## Cr3Tl2LiF12 (C2)
DFT-HSE06 results
theoretical direct gap E_g^dir: 4.96 eV
theoretical SOC-corrected band gap: 4.94 eV

## PbNiZr half-Heusler
DFT-r2SCAN results
energy above the convex hull: 0.0 meV per atom
E_coh: 4.89 eV per atom
crystal density: 9.97 g/cm^3
energy of formation including the spin-orbit interaction: -0.503 eV per atom

## Bi4As3S (Pm)
r2SCAN+rVV10 results
interband contribution to ε_2 at 0.5 eV: 82
interband contribution to ε_2 at 0.75 eV: 35
interband contribution to ε_2 at 1 eV: 21
interband contribution to ε_2 at 1.25 eV: 35
interband contribution to ε_2 at 1.5 eV: 57
interband contribution to ε_2 at 2 eV: 54

## NbCs2F6 (Cmcm)
r2SCAN shifted to the HSE06 gap results
static index of refraction (electronic only): 1.54
high-frequency dielectric constant ε_∞: 2.36
refractive index at a wavelength of 589 nm: 1.55
long-wavelength Δn: 0.015
birefringence at a wavelength of 589 nm: 0.015
absorption threshold for vertical transitions at α = 1 μm⁻¹: 7.42 eV

## AuAgK4P2 (C2/m)
r2SCAN+rVV10 results
electron density-of-states effective mass: 0.44 m_e
N_c at 300 K: 7.3e+18 cm^-3
gap to the next-higher conduction band: 0.54 eV
hole effective mass: 3.0 m_e
valence band DOS mass: 3.6 m_e
N_v at 300 K: 1.7e+20 cm^-3

## AgCs4Br3 (Cmmm)
r2SCAN+rVV10 results
splitting of the top two valence bands: 2.28 eV

## GaNa2KI4 (P2/m)
DFT-HSE06 results
theoretical band gap E_g: 3.6 eV

## PtY8As3Se4 (R-3m)
DFT-r2SCAN results
ħω_p: 2.22 eV
rms Fermi velocity ⟨v_F²⟩^(1/2): 3.03 ×10⁵ m/s
ρ·λ: 34.4 ×10⁻¹⁶ Ω m²
plasma frequency along the direction where it is lowest: 2.20 eV
maximum Drude plasma frequency: 2.26 eV
resistivity–mean free path product along the best axis: 33.8 ×10⁻¹⁶ Ω m²

## TlNd2 (P63/mmc)
DFT-r2SCAN results
G-modulus: 21.0 GPa
Young's modulus (Y): 55.3 GPa
Poisson's ratio σ: 0.32
crystal density: 8.79 g/cm^3
bulk modulus B: 49.6 GPa
universal anisotropic index: 1.1

## La6BiSb3As2 (C2/m)
r2SCAN+rVV10 results
shortest La–As bond length: 3.11 Å
shortest La–Sb bond length: 3.19 Å
shortest La–Bi bond length: 3.24 Å

## NiCu6GeS8 (F-43m)
DFT-r2SCAN results
G-modulus: 27.2 GPa
Young's modulus (Y): 74.0 GPa
Poisson's ratio σ: 0.36
crystal density: 4.57 g/cm^3
bulk modulus B: 86.5 GPa
universal anisotropic index: 0.77

## LaYPd2 (Amm2)
DFT-r2SCAN results
theoretical band gap E_g: 0.0 eV

## C8H20N22O6 (P-1)
r2SCAN+rVV10 shifted to the HSE06 gap results
absorption threshold for vertical transitions at α = 1 μm⁻¹: 4.44 eV
theoretical E_onset − E_g: 0.42 eV
absorption threshold for vertical transitions at α = 10 μm⁻¹: 4.47 eV
direct absorption coefficient at 589 nm: 0.00 per μm
maximum theoretical PV efficiency for a 0.5-micrometer-thick absorber (direct absorption only): 0.0 %

## V4O7F5 (P1)
r2SCAN+U results
formation energy: -2.5 eV per atom

## BiAuO2 (P21/m)
DFT-r2SCAN results
C11: 128 GPa
C12: 48.2 GPa
C13: 37.3 GPa
C22: 108 GPa
C23: 44.0 GPa
C33: 75.9 GPa

## In2Pd3 (P63/mmc)
DFT-r2SCAN results
width of the hyperbolic frequency range: 0.00 eV
absorptive part ε_2 of the interband dielectric function averaged from 800 to 2500 nm: 49

## Ga2Ag2Sr (I4/mmm)
DFT-r2SCAN results
Sr 4d PDOS at E_F (states/eV/Sr atom): 0.57
Ag 4d PDOS at E_F (states/eV/Ag atom): 0.072
Ga 4s PDOS at E_F (states/eV/Ga atom): 0.067
Ga 4p PDOS at E_F (states/eV/Ga atom): 0.57

## TiNi3 (P63/mmc)
DFT-r2SCAN results
DOS(E_F): 0.28 per eV per atom

## AuPdSb4 (P21/c)
DFT-r2SCAN results
remark: metallic, and in good metals electrons carry most of the heat
bulk/shear modulus ratio: 2.29
longitudinal elastic wave velocity (v_l): 3.92 km s⁻¹
transverse acoustic velocity: 2.06 km s⁻¹
average sound speed v_avg: 2.30 km s⁻¹
characteristic Debye temperature Θ: 237 K
lower limit of lattice thermal conductivity: 0.53 W/(m·K)

## MgAg5Au4 (P-1)
DFT-r2SCAN results
silver 4d occupation number per atom: 9.9
DOS-weighted average of E − E_F over occupied Ag 4d states: -4.80 eV
gold 5d occupation number per atom: 9.8
DOS-weighted average of E − E_F over occupied Au 5d states: -4.50 eV

## Th2CeSr3N6 (C2/m)
DFT-r2SCAN results
shortest Ce–N bond length: 2.46 Å
shortest Th–N bond length: 2.49 Å
shortest Sr–N bond length: 2.74 Å

## LiN3O4·2H2O (C2/c)
r2SCAN+rVV10 shifted to the HSE06 gap results
absorption threshold for vertical transitions at α = 1 μm⁻¹: 4.77 eV
theoretical E_onset − E_g: 0.01 eV
absorption threshold for vertical transitions at α = 10 μm⁻¹: 4.78 eV
direct absorption coefficient at 589 nm: 0.00 per μm
maximum theoretical PV efficiency for a 0.5-micrometer-thick absorber (direct absorption only): 0.0 %

## ZnCoLa3 (C2/m)
DFT-r2SCAN results
average volume of lanthanum atoms by Bader partitioning: 27.6 Å^3
average volume of cobalt atoms by Bader partitioning: 22.3 Å^3
average volume of zinc atoms by Bader partitioning: 28.4 Å^3

## SnGaCaSr (Amm2)
DFT-r2SCAN results
remark: metallic, and in good metals electrons carry most of the heat
bulk/shear modulus ratio: 1.33
longitudinal elastic wave velocity (v_l): 4.22 km s⁻¹
transverse acoustic velocity: 2.58 km s⁻¹
average sound speed v_avg: 2.85 km s⁻¹
characteristic Debye temperature Θ: 271 K
lower limit of lattice thermal conductivity: 0.53 W/(m·K)